Calculated properties

orthorhombic silicon nitride(100) (space group Pnma, no. 62) by r2SCAN meta-GGA → valence band maximum below the vacuum level 5.78 eV
monoclinic triphosphorus pentanitride(10-1) (space group P2_1/c, no. 14) by DFT (PBEsol) → valence band maximum below the vacuum level 6.94 eV
trigonal HgNi6O7(01-13) (space group P-3m1, no. 164) by r²SCAN+U → valence band maximum below the vacuum level 5.13 eV
orthorhombic lithium oxide(001) (space group Pnma, no. 62) by r2SCAN meta-GGA → valence band maximum below the vacuum level 3.96 eV
Mg2VO3 (space group P-3m1), (10-12) surface by r²SCAN+U → valence band maximum below the vacuum level 2.24 eV
hexagonal Li3WO4(OH) (space group P6_3mc, no. 186), (10-10) face by r2SCAN meta-GGA → valence band maximum below the vacuum level 7.51 eV
CaBe4CN2 (space group R-3m), (10-14) surface by r2SCAN meta-GGA → valence band maximum below the vacuum level 2.81 eV
Li3AlF6 (space group C2/m), (11-1) surface by r2SCAN meta-GGA → valence band maximum below the vacuum level 9.12 eV
hexagonal ZnGaAsPo(11-20) (space group P6_3mc, no. 186) by r2SCAN meta-GGA → valence band maximum below the vacuum level 5.08 eV
orthorhombic CsFeMoO5(001) (space group P2_12_12_1, no. 19) by r2SCAN meta-GGA → valence band maximum below the vacuum level 5.81 eV
K2Ba3Nb2Re2O13 (space group Cmcm), (010) surface by r2SCAN meta-GGA → valence band maximum below the vacuum level 1.02 eV
tetragonal LiCaAs(001) (space group P4/nmm, no. 129) by r2SCAN meta-GGA → valence band maximum below the vacuum level 2.67 eV
monoclinic Hg2S2O7(101) (space group P2, no. 3) by r2SCAN meta-GGA → valence band maximum below the vacuum level 7.95 eV
orthorhombic Hg2PoTe(100) (space group Pbam, no. 55) by r²SCAN+rVV10 → valence band maximum below the vacuum level 4.69 eV
monoclinic Cs10Rb2TiPb5Sn3S4(110) (space group P2_1/m, no. 11) by r²SCAN+rVV10 → valence band maximum below the vacuum level 2.35 eV
orthorhombic ZnHf2O5(110) (space group Cmcm, no. 63) by r2SCAN meta-GGA → valence band maximum below the vacuum level 7.09 eV
orthorhombic Na2MgMn2P2F2(010) (space group Cmce, no. 64) by r2SCAN meta-GGA → valence band maximum below the vacuum level 3.84 eV
monoclinic Fr3KPt2BiSb3(001) (space group P2_1/m, no. 11) by r²SCAN+rVV10 → valence band maximum below the vacuum level 2.34 eV
MnSiO3 (space group P21/c), (110) surface by r²SCAN+U → valence band maximum below the vacuum level 6.14 eV
LaMoN3 (space group R3c), (11-20) surface by DFT (PBEsol) → valence band maximum below the vacuum level 5.33 eV
tellurantimony (antimony telluride), (0001) face by r²SCAN+rVV10 → valence band maximum below the vacuum level 4.91 eV
tetragonal Pt2ThO4(211) (space group I4_1/a, no. 88) by r2SCAN meta-GGA → valence band maximum below the vacuum level 4.35 eV
orthorhombic NaTcO(AsO4) (space group Pna2_1, no. 33), (100) face by r2SCAN meta-GGA → valence band maximum below the vacuum level 5.11 eV
MgTe (space group P-3m1), (0001) surface by r²SCAN+rVV10 → valence band maximum below the vacuum level 5.98 eV
CsFeSe2 (space group C2/c), (010) surface by r²SCAN+rVV10 → valence band maximum below the vacuum level 4.25 eV
Sn2ClF3 (space group P213), (110) surface by r2SCAN meta-GGA → valence band maximum below the vacuum level 6.41 eV
orthorhombic vanadium pentoxide(130) (space group Cmm2, no. 35) by r2SCAN meta-GGA → valence band maximum below the vacuum level 8.68 eV
tetragonal manganese(II) oxide(112) (space group I-4m2, no. 119) by r2SCAN meta-GGA → valence band maximum below the vacuum level 4.16 eV
cubic strontium peroxide(100) (space group Pa-3, no. 205) by r2SCAN meta-GGA → valence band maximum below the vacuum level 3.02 eV
trigonal Nb4Tc2O17(0001) (space group P321, no. 150) by r2SCAN meta-GGA → valence band maximum below the vacuum level 7.68 eV
rhombohedral strontium arsenide(01-12) (space group R-3c, no. 167) by r2SCAN meta-GGA → valence band maximum below the vacuum level 3.61 eV
zinc blende silicon carbide(110) by r2SCAN meta-GGA → valence band maximum below the vacuum level 5.66 eV; vs experimental value: SiC (cubic, F-43m): ionisation energy = 7 eV (photoemission threshold)